First-principles data

Calculations on α-WSi<sub>2</sub> (biaxially strained by -0.5% in the (001) plane) with PW91 yield an average DOS within approximately ±0.4 eV of the Fermi level of 0.131 states/eV per atom.
Calculations on a niobium substitutional on zirconium (Nb<sub>Zr</sub>) in C15b ZrNi<sub>5</sub> (sublattice concentration 1/4) with r2SCAN (remark: doubtful) yield an average DOS within approximately ±0.4 eV of the Fermi level of 0.868 states/eV per atom, a spin polarization ratio near the Fermi energy of -42.57 % and a M<sub>tot</sub> per cell of 5.386 μ_B.
Calculations on a chlorine substitutional on sulfur (Cl<sub>S</sub>) (next to 2 Mo and 1 Re) in MoReS<sub>2</sub>Te<sub>2</sub> in Imm2, No. 44 (sublattice concentration 1/8) with PBE (remark: doubtful) yield an average DOS within approximately ±0.4 eV of the Fermi level of 0.345 states/eV per atom.
With revTPSS, we obtain for ordered Ta<sub>0.5</sub>Nb<sub>0.5</sub>C in P-3m1, No. 164 an average DOS within approximately ±0.4 eV of the Fermi level of 0.332 states/eV per atom.
Calculations on a magnesium substitutional on cadmium (Mg<sub>Cd</sub>) in Ti<sub>2</sub>CdPb in Pmmm, No. 47 (sublattice concentration 1/8) with r2SCAN yield an average DOS within approximately ±0.4 eV of the Fermi level of 0.796 states/eV per atom.
With PBE+D3(BJ), we obtain for In<sub>2</sub>CN in R-3m, No. 166 an average DOS within approximately ±0.4 eV of the Fermi level of 0.417 states/eV per atom.
With PBE, we obtain for an oxygen substitutional on nitrogen (O<sub>N</sub>) in Zr<sub>2</sub>AlN MAX phase (12.5% O doping) an average DOS within approximately ±0.4 eV of the Fermi level of 0.396 states/eV per atom.
Calculations on Ni substituting for Ru in Ru2Pt in Immm (1 in 18) with r2SCAN yield an average DOS within approximately ±0.4 eV of the Fermi level of 0.908 states/eV per atom.
Calculations on neutral antisite rhodium on the aluminum sublattice (Rh<sub>Al</sub>) (next to 6 Cu and 2 Rh) in RhCuAl<sub>2</sub> in Pmm2, No. 25 (supercell of 24 atoms) with PBEsol yield an average DOS within approximately ±0.4 eV of the Fermi level of 0.358 states/eV per atom.
With r2SCAN, we obtain for Ti<sub>2</sub>TaNi<sub>2</sub>PdGe<sub>3</sub> in Amm2, No. 38 an average DOS within approximately ±0.4 eV of the Fermi level of 0.563 states/eV per atom.
Calculations on a neutral Si-on-V antisite in VTi3Si4 in Pmmm (32-atom cell) with r2SCAN yield an average DOS within approximately ±0.4 eV of the Fermi level of 0.570 states/eV per atom.
Calculations on TiSn<sub>3</sub>S<sub>4</sub>Te<sub>4</sub> in R3m, No. 160 with rev-vdW-DF2 yield an average DOS within approximately ±0.4 eV of the Fermi level of 0.393 states/eV per atom.
Calculations on Zr<sub>4</sub>Ti<sub>4</sub>N<sub>5</sub> in P-4m2, No. 115 with r2SCAN yield an average DOS within approximately ±0.4 eV of the Fermi level of 0.567 states/eV per atom.
With r2SCAN, we obtain for neutral antisite titanium on the silver sublattice (Ti<sub>Ag</sub>) in Ti<sub>2</sub>Ag in I4/mmm, No. 139 (27-atom supercell at +2% (001) epitaxial strain) an average DOS within approximately ±0.4 eV of the Fermi level of 0.767 states/eV per atom.
With r2SCAN, we obtain for a neutral zirconium interstitial (Zr<sub>i</sub>) in Zr<sub>4</sub>WC<sub>5</sub> in R-3m, No. 166 (supercell of 30 atoms) an average DOS within approximately ±0.4 eV of the Fermi level of 0.257 states/eV per atom.
With PBE, we obtain for YBa<sub>2</sub>Cu<sub>3</sub>O<sub>7</sub> in Pmmm, No. 47 (remark: doubtful) an average DOS within approximately ±0.4 eV of the Fermi level of 0.334 states/eV per atom.
With PBEsol, we obtain for Fe<sub>2</sub>CoNiB<sub>2</sub> in Fmm2, No. 42 an average DOS within approximately ±0.4 eV of the Fermi level of 0.949 states/eV per atom, a spin polarization ratio near the Fermi energy of -29.41 % and a maximum local spin moment of 1.669 μ_B.
Calculations on Ta3Nb2C5 in C2/m with LDA yield an average DOS within approximately ±0.4 eV of the Fermi level of 0.331 states/eV per atom.
With optB88-vdW, we obtain for a neutral oxygen vacancy defect (v<sub>O</sub>) (site 3 of 3) in Rh<sub>3</sub>IrO<sub>8</sub> in C2/m, No. 12 (supercell of 24 atoms) an average DOS within approximately ±0.4 eV of the Fermi level of 0.588 states/eV per atom.
With LDA, we obtain for a selenium substitutional on arsenic (Se<sub>As</sub>) (next to 3 Al and 3 Ga) in ordered Ga<sub>0.25</sub>Al<sub>0.75</sub>As in C2/m, No. 12 (biaxial ε<sub>∥</sub> = -1.2% on (11-20), 25% Se) an average DOS within approximately ±0.4 eV of the Fermi level of 0.185 states/eV per atom.
With LDA, we obtain for Ga substituting for Si in fluorite-type CoSi2 in Fm-3m (1 in 16) an average DOS within approximately ±0.4 eV of the Fermi level of 0.402 states/eV per atom.
Calculations on Pt<sub>3</sub>Ge<sub>2</sub> in Cmcm, No. 63 with PBEsol yield an average DOS within approximately ±0.4 eV of the Fermi level of 0.381 states/eV per atom.
With vdW-DF, we obtain for an iron substitutional on manganese (Fe<sub>Mn</sub>) in SrMnCoAs<sub>2</sub> in I-4m2, No. 119 (sublattice concentration 1/5) (remark: doubtful) an average DOS within approximately ±0.4 eV of the Fermi level of 0.678 states/eV per atom, a spin polarization ratio near the Fermi energy of -13.85 %, a M<sub>tot</sub> per cell of 3.486 μ_B and a maximum local spin moment of 1.775 μ_B.
Calculations on a lead substitutional on indium (Pb<sub>In</sub>) in HgIn in R-3m, No. 166 (sublattice concentration 1/16) with PBE (remark: doubtful: the k-mesh, or the interpolation on it, may be too coarse) yield an average DOS within approximately ±0.4 eV of the Fermi level of 0.397 states/eV per atom.
Calculations on In substituting for Al (14-fold site) in NiCu3Al4 in P4/mmm (12.5% In) with PBEsol yield an average DOS within approximately ±0.4 eV of the Fermi level of 0.235 states/eV per atom.
With PBE+D4, we obtain for the (11-20) hexagonal close-packed Zn surface (film 9.2 angstroms in thickness) (remark: doubtful) an average DOS within approximately ±0.4 eV of the Fermi level of 0.383 states/eV per atom.
With optB88-vdW, we obtain for a vanadium substitutional on niobium in ordered Ta<sub>0.75</sub>Nb<sub>0.25</sub>C in Pm-3m, No. 221 (sublattice concentration 1/4) an average DOS within approximately ±0.4 eV of the Fermi level of 0.365 states/eV per atom.
Calculations on a nickel substitutional on cobalt (Ni<sub>Co</sub>) (site 1 of 2) in ordered W<sub>0.5</sub>Mo<sub>0.5</sub>Co<sub>3</sub> in P-6m2, No. 187 (8.33% Ni doping) with PBE yield an average DOS within approximately ±0.4 eV of the Fermi level of 0.919 states/eV per atom, a spin polarization ratio near the Fermi energy of -5.89 %, a M<sub>tot</sub> per cell of 2.781 μ_B and a maximum local spin moment of 0.371 μ_B.
Calculations on a neutral platinum interstitial (Pt<sub>i</sub>) in ordered PtS<sub>1.5</sub>Te<sub>0.5</sub> in P3m1, No. 156 (supercell of 24 atoms) with r2SCAN yield an average DOS within approximately ±0.4 eV of the Fermi level of 0.282 states/eV per atom.
Calculations on GaBPAs in R3m, No. 160 with LDA yield an average DOS within approximately ±0.4 eV of the Fermi level of 0.102 states/eV per atom.
With r2SCAN, we obtain for a neutral iron interstitial (Fe<sub>i</sub>) in ilmenite (TiFeO<sub>3</sub>) (supercell of 40 atoms) an average DOS within approximately ±0.4 eV of the Fermi level of 0.356 states/eV per atom, a spin polarization ratio near the Fermi energy of -93.68 %, a M<sub>tot</sub> per cell of 34 μ_B and a maximum local spin moment of 3.405 μ_B.
With LDA, we obtain for P substituting for Se in GeSe2 in P-3m1 (12.5% P) an average DOS within approximately ±0.4 eV of the Fermi level of 0.299 states/eV per atom.